DFT results

Formula	Space group	Case	Functional	E_vac − E_F [eV]
GaLaRh(100)	P4/nmm, #129	thickness t = 8.6 Å	HSE12s	3.23